Simulation summary

| compound | space group | system | theory | remark | result |
|---|---|---|---|---|---|
| amorphous SiO2 with 4.1 OH per nm² | - | etch step (*O)SiF3 + HCl(g) → *OH + SiClF3(g) (HCl breaking the last Si-O back bond; once the site has reacted with 2 HF), at a site where one Si atom starts bonded to F at 1.57, F at 1.57, F at 1.57, O at 1.59 Å, 1.45 nm² cell | r²SCAN+rVV10 | not checked against measurements; one patch of a glass that a learned potential made; one site of one small amorphous model; the surface is metastable, as it has a lower form | adsorption energy E_ads prior to reaction, with negative values for exothermic adsorption -0.61 eV; energy change of reaction, separated reactants to products after desorption 0.69 eV; best-site net reaction energy including product desorption, relative to the separated reactants 0.43 eV; reaction energy to the adsorbed products, referenced to the separated reactants, excluding desorption 0.31 eV |
| hydroxylated α-Al₂O₃(0001) with a bridging OH density of 15.3 nm⁻² | - | band of the bend of OH bonded to two Al (2 modes per cell) at the reacting site after the step O-H* + SiH2Cl2 → O-SiH2Cl* + HCl, 1.4 nm² supercell | r²SCAN+rVV10 | such values missed their lab check in r2SCAN+rVV10; the product may have lower forms; less sure, as it couples to atoms that were held | harmonic vibrational frequency of the band's lowest mode 853 1/cm; ν̃_harm of the band's highest-wavenumber component 861 1/cm; harmonic vibrational frequency for an electric field normal to the surface 859 1/cm; harmonic IR band position for light polarized parallel to the surface 853 1/cm |
| the gas-phase reaction HfCl3(OiPr) → HfCl3(OH) + propene | - | - | ωB97M-V//PBE0-D3(BJ) | not checked against measurements | enthalpy of activation, ΔH‡, at T = 298 K for one step 233.8 kJ mol⁻¹; one-step Gibbs energy of the transition state relative to the reactants at 298 K and 1 bar 233 kJ mol⁻¹; one-step Gibbs energy of the transition state relative to the reactants at 500 K and 1 bar 232 kJ mol⁻¹; one-step Gibbs energy of the transition state relative to the reactants at 700 K and 1 bar 231 kJ mol⁻¹ |
| cubic calcium fluoride | - | complex of a calcium vacancy and a hydrogen interstitial, lowest-energy configuration for each charge state | HSEsol | the supercell may bias an open shell's anisotropy; not checked against measurements | biaxial strain coefficient of the defect formation energy ((001) plane, tensile positive), lowest value over all orientations, charge state 0 -121 meV/%; largest (most positive or least negative) strain derivative of the formation energy among defect orientations, (001) biaxial tension, q = 0 5 meV/%; lowest slope of formation energy vs. tensile strain among defect orientations, uniaxial stress along [110], charge 0 -34 meV/%; strain derivative of the defect formation energy for uniaxial stress along [110] (tensile strain positive), charge state 0, maximum over defect orientations 3 meV/% |
| InP | F-43m | Cd on In's site at the antiphase boundary on (110), after sliding sideways from the ideal structure, charge -1 | r²SCAN | not checked against measurements; the reference site may not be converged | ΔE_seg (site adjacent to the fault plane, nearest position, negative = segregation favored) 0.155 eV; minimum segregation energy among sites near the fault, negative if attractive -0.075 eV |
| an O vacancy in a stack of monoclinic HfO2(010) between W(110) electrodes | - | 1.7 Å from the electrode's outer plane at interface 1, at a site bonded to 1 Hf + 2 W, 9.4×10¹³ per cm² | HSE06 | one site in one model; not checked against measurements | formation energy with EF at the electrode Fermi level, relative to O₂ molecules 4.28 eV; gettering energy of this site's O into interior interstitial sites of the electrode (negative = favorable) 4.94 eV; segregation energy of this site's O to the nearer interface (negative = segregation favored) -0.51 eV |
| atomic I adlayer on Co/Si-terminated CoSi₂(110) | - | 1.21 nm² surface supercell | optB88-vdW//rev-vdW-DF2 | not checked against measurements | mean formation energy per adsorbate at 0.8 per nm², against I2(g) -1.48 eV; mean formation energy per adsorbate at 1.6 per nm², against I2(g) -1.46 eV; mean formation energy per adsorbate at 2.5 per nm², against I2(g) -1.47 eV; mean formation energy per adsorbate at 3.3 per nm², against I2(g) -1.47 eV; mean formation energy per adsorbate at 4.1 per nm², against I2(g) -1.48 eV; mean formation energy per adsorbate at 4.9 per nm², against I2(g) -1.47 eV |
| an isolated pair of neutral Mo and Lu atoms | - | lowest electronic state found, relative to the separate atoms | scalar-relativistic CCSD(T) | not checked against measurements | interaction potential at an internuclear distance of 1.5 Å 17.24 eV; interaction potential at an internuclear distance of 1.6 Å 9.820 eV; interaction potential at an internuclear distance of 2.2 Å -1.081 eV |
| gas-phase dissociative ionization e⁻ + GaMe3(PH3) → GaMe2(PH3) + CH3⁺ + 2 e⁻ | - | - | B2GP-PLYP-D3(BJ)//ωB97X-D3(BJ) | not checked against measurements | 0 K thermochemical limit for the reaction 12.98 eV |
| RhAl (rhodium aluminide) | Pm3̄m, No. 221 | aluminum self-interstitial, two Al atoms sharing one Al site, pair axis roughly ∥ ⟨01-1⟩ | RPBE + dilute-defect thermodynamics with r²SCAN vibrations | not checked against measurements | log10 of the equilibrium defect site fraction (per lattice site) at 400 °C, on-stoichiometry -47.8; log10 of the equilibrium defect concentration per lattice site at 400 °C with 0.2 at.% excess Al -43.1; log10 of the equilibrium defect concentration per lattice site at 400 °C with 0.2 at.% excess Rh -52.5 |
| interstitial O inside the layer in free-standing monolayer 2H-MoSe2 | - | - | r²SCAN+rVV10 | not checked against measurements | binding energy of the free neutral atom to the sheet (positive if bound) 2.77 eV |
| amorphous indium zinc oxide with an atomic In:Zn ratio of 2:1 | - | In atom (neighbours O at 2.05, 2.12, 2.15 and 2.35 Å; nearest metal In at 3.25 Å; 1.46 Å from the defect) with the most spin in its sphere at an O vacancy (charge +1; the missing O was bonded to 3 In; nearest metals In at 1.5 Å, In at 1.9 Å, In at 3.4 Å, Zn at 3.5 Å and In at 3.5 Å) | r²SCAN | a learned potential made the glass; it may ionize in a larger cell; this form is never the stable one in HSE06 | s-orbital spin population in the atom's PAW sphere 0.072 electrons; p-orbital spin population in the atom's PAW sphere 0.067 electrons; nd↑ − nd↓ in the atom's PAW sphere 0.008 electrons |